First-principles data

Crystal	Case	Functional	Remark	Result
Ta(CH3)(NH)Cl(ads) → Ta(NH)Cl(ads) + CH3(ads) on ε-TaN(10-11) (N termination)	-	rev-vdW-DF2	-	TS Ta···C distance (bond cleavage) 3.05 Å; transition-state imaginary-mode wavenumber with immobile slab atoms, sign dropped 170 1/cm; net adsorbate charge at the transition state from Bader analysis -0.74 e; zero-point energy contribution to the forward activation barrier -0.01 eV
amorphous In-Ga-Zn oxide (In:Ga:Zn = 2:1:1)	Zn atom (with a share of the trapped electrons; neighbours O at 1.93, 1.94 and 2.04 Å; nearest metal Zn at 2.83 Å; 1.55 Å from the defect) at an O vacancy (charge 0; the missing O was bonded to 3 In and 1 Zn; nearest metals Zn at 1.5 Å, In at 2.1 Å, In at 2.1 Å, In at 2.6 Å and In at 3.5 Å)	r2SCAN ΔSCF	not checked against measurements; a learned potential made the glass; it may ionize in a larger cell	zinc 2p core-level binding energy minus its mean value in the film without defects -0.31 eV
hydroxylated (-111) facet of m-HfO2 bearing 2.3 terminal and 2.3 bridging OH groups plus 2.3 adsorbed H2O per nm²	Mo atom (bonded to 6 F, and to 2 O of the surface) of intact adsorbed MoF6, surface concentration Γ = 0.76 nm⁻²	r2SCAN on r2SCAN+rVV10 geometries	a bond of the surface opens; less sure, as electrons probably drifted into a level that the hole pulls down	q_Bader(Mo) with the core hole (hole charge included) 2.70 e; Bader electrons gained by the adsorbate upon core-hole creation (overestimates the charge transfer) 0.82
hafnon (hafnium(IV) silicate)	Si–vacancy defect pair (Si_{Hf}–V_{Hf}), charge -4, C2 symmetry, local vibrational mode: the highest of 3 found about its light atoms, in a phonon gap	RPBE at r2SCAN's lattice	its lab check passed, but had no case like this	harmonic frequency ω 778 1/cm
acetic acid adsorbed on bare monoclinic ZrO2(001)	associative (non-dissociative) adsorption at 0.93 nm⁻²	RPBE-D3//r2SCAN+rVV10	the surface is metastable, as it has a lower form; a bond of the surface opens	ΔE_ads (negative means binding) -1.76 eV
Si (elemental silicon)	Ga–Sn defect pair (Ga_{Si}–Sn_{Si}), energetically preferred configuration in each charge state	HSE06	a charge isn't stable at this strain	change in charged-state formation energy at E_F = VBM, q = +1, hydrostatic ΔV/V = -1.5% 142 meV; change in charged-state formation energy at E_F = VBM, q = +1, hydrostatic ΔV/V = +1.5% -140 meV; ΔE_f at -2% biaxial strain in the (001) plane, lowest-energy defect orientation, q = +1, E_F = E_VBM 205 meV; ΔE_f at +2% biaxial strain in the (001) plane, lowest-energy defect orientation, q = +1, E_F = E_VBM -162 meV; change in defect formation energy at -1% strain under uniaxial stress along [110] for charge state +1, most favorable orientation, Fermi level at the VBM 44 meV; change in defect formation energy at +1% strain under uniaxial stress along [110] for charge state +1, most favorable orientation, Fermi level at the VBM -66 meV
bare a-Al2O3 surface	surface Al atom (bonded to 3 O, and to Cl of the adsorbate; 0.1 Å below the adsorbate-free surface's top heavy atom) beside reacted SiMe3Cl (split into C3H9Si (on O) and Cl (on Al)), surface concentration Γ = 0.90 nm⁻²	PBEsol ΔSCF on r2SCAN+rVV10 geometries	its lab check passed, but had no case like this; one small patch, and a learned potential made the glass; other products may be lower	Al 2p3/2 chemical shift referenced to the substrate's own Al 2p3/2 line 0.05 eV
low-cristobalite SiO2(101) carrying 4.9 single (Q³) SiOH groups per 100 Å²	reaction La-O-H* + SiCl4 → La-O-SiCl3* + HCl (next cycle's ligand exchange; following O-H* + LaCp3 → O-La(C5H5)2* + CpH and then O-La(C5H5)2* + H2O → O-La(C5H5)(OH)* + CpH and then O-La(C5H5)(OH)* + H2O → O-La(OH)2* + CpH; the grafted La is bonded to two O and two OH of the surface), simulation box cross-sectional area: 1.63 nm2	rev-vdW-DF2//r2SCAN+rVV10	r2SCAN+rVV10 missed its lab check on barriers; a lower path may exist; the starting surface has a lower form	E_a, measured from an intermediate 0.49 eV; energy of the transition state with respect to the infinitely separated reactants -0.78 eV; reverse activation barrier from an intermediate 0.90 eV; effective barrier with desorption included (largest climb from any state to a later one along the reaction path) 0.76 eV
surface reaction (CH3)2NNH2* → CH3N(CH2)NH2* + H* over Ir(111) at a Me-amd coverage of 2.5 per nm²	1.61 nm² cell, Me-amd: N,N'-dimethylacetamidinate	harmonic transition-state theory on optB88-vdW//rev-vdW-DF2	the same calculation in rev-vdW-DF2 missed its lab check on clean surfaces' barriers; may be too fast, as any rise to the separated fragments isn't counted	log10 k_fwd (s⁻¹) at 200 °C 4.5; log10 k_fwd (s⁻¹) at 300 °C 6.0; log10 k_fwd (s⁻¹) at 400 °C 7.0
interstitial H near the SiO2/GaN(1-100) interface	2.1 Å into the amorphous SiO2 from interface 1, bonded to 1 O at charge +1, bonded to 1 Ga at charge -1, Fermi level at the VBM of GaN, against H2 molecules	HSE06	one site in one model; the H stays a proton, with its electrons on the stack's own atoms; not checked against measurements	ΔH_f (q = 0) 1.15 eV
short-circuited Pt(110)/HfO2(001)/Pt(110) capacitor with a polar Pca2_1 film	8 cation planes thick, fcc Pt strained to fit the film, abrupt single-domain model, polarization counted from cubic fluorite, polarized from bottom to top, with one O moved from the film's outermost layer into the electrode at the bottom interface, one per 79 Å², neutral cell, planes counted from the interface that the polarization points away from	r2SCAN+rVV10	not checked against measurements; the electrode is strained by up to 6.2%; an electrode reconstructed; the defect may be spread over several sites	DOS at the Fermi level in cation layer 1 0.042 per eV per cation; DOS at the Fermi level in cation layer 2 0.0038 per eV per cation; DOS at the Fermi level in cation layer 3 0.00025 per eV per cation; DOS at the Fermi level in cation layer 4 1.9e-05 per eV per cation; DOS at the Fermi level in cation layer 5 2.1e-05 per eV per cation; DOS at the Fermi level in cation layer 6 0.00027 per eV per cation
amorphous 2:1:3 indium-gallium-zinc oxide	nearest metal to an H on metal at an O vacancy holding one H (charge +1)	r²SCAN	such values missed their lab check; a learned potential made the glass; some sites include a lasting rearrangement of the glass	magnitude of the ⁶⁷Zn quadrupole coupling constant C_Q, averaged over 10 sites where the metal is Zn 19.4 MHz; ⁶⁷Zn C_Q magnitude (min of 10 Zn sites) 9.1 MHz; greatest magnitude of C_Q = e²qQ/h for ⁶⁷Zn among 10 sites where the species is Zn 29.3 MHz; 1σ dispersion in the magnitude of C_Q (e²qQ/h) for ⁶⁷Zn over 10 zinc sites 7.0 MHz
NH2/NH3 (3:1) on AlN(0001), one ligand per top Al atom	one impact of a neutral 50 eV Ar atom, incident along the normal, on a line that passes 0.88 Å from H 0.5 Å above the top and 0.77 Å from H 0.3 Å above the top, slab at 0 K	r2SCAN molecular dynamics	one trajectory, not a mean	max. Ar depth relative to the highest host atom (positive below, negative above) 1.68 Å; closest-approach distance r_min of the projectile to any aluminum atom 1.96 Å; closest-approach distance r_min of the projectile to any hydrogen atom 1.61 Å; closest-approach distance r_min of the projectile to any nitrogen atom 1.48 Å; maximum N recoil energy in the slab 7.68 eV; maximum Al recoil energy in the slab 14.72 eV
non-crystalline ZrF4	top Zr atom (originally bonded to 6 F) carrying 4 H (the surface has 4 F fewer), periodic surface cell, 1.39 nm² in area	r2SCAN+rVV10	one site of one small amorphous model	q_Bader(Zr) 2.58 e; total Bader charge of the ligands -2.10 e; outward shift of the Zr atom -0.63 Å; smallest bond length linking the zirconium atom to the surface 2.11 Å; number of surface atoms still bonded to the Zr atom 3
Al(acac)(CH3)2 on the Al-terminated Ni2Al3(10-11) surface	acac: acetylacetonate	RPBE//rev-vdW-DF2	the same calculation in rev-vdW-DF2 missed its lab check	binding energy to the surface (negative if bound) -0.87 eV; reaction energy to form it from solid aluminum and gaseous CH4, H2O and H2 4.93 eV
reaction Al(iPr-amd)(CH3)2* → Al(CH3)2* + iPr-amd* on Al/Cu-terminated θ-CuAl2(101)	iPr-amd: N,N'-diisopropylacetamidinate	rev-vdW-DF2	this method missed its lab check	activation energy from the adsorbed reactant 0.18 eV; E_TS − E(gas-phase reactant) -0.81 eV